Formula	System	Method	Remark	Result
interstitial O near the interface of amorphous HfO2 on amorphous InGa3Zn2O8	0.0 Å into the amorphous HfO2 from interface 2, bonded to 2 O at charge +2, bonded to 2 Hf + 1 In + 1 Zn at charge -2	HSE06 hybrid DFT	one site in one model; its depth differs with its charge	net spin polarization N↑ − N↓ in charge state +2 0.00 μB; distance from the O atom to its nearest bonded neighbour, O, charge state +2 1.403 Å; IAO-based partial atomic charge on O at total charge +2 -0.07 e
near-interface O vacancy with incorporated S in the HfO2/Si(001) stack	located 0.3 Å into the amorphous HfO2 film from interface 1, the upper (001) silicon surface	HSE06 hybrid DFT	one site in one model	net spin polarization N↑ − N↓ in charge state +2 0.00 μB; nearest-neighbor distance of the S atom, to Si, charge state +2 2.127 Å; IAO-based partial atomic charge on S at total charge +2 -0.37 e